Computed values

Q: What does ωB97X-D3(BJ) give for the transition state of the gas-phase ligand exchange Ir(acac)3 + BH3 → IrH(acac)2 + BH2OC(CH3)(CHC(CH3)(O)) (singlet path, step 2 of 2; acac: acetylacetonate)?
A: The r_Ir–O (bond cleaved in the reaction) is 2.05 Å, the MBO(Ir–O) for the bond broken during the reaction is 0.41, the r_B–H (bond cleaved in the reaction) is 1.88 Å, the MBO(B–H) for the bond broken during the reaction is 0.18, the Ir–H distance (bond formed in the reaction) is 1.60 Å and the Mayer bond order of the Ir–H bond formed in the reaction is 0.79.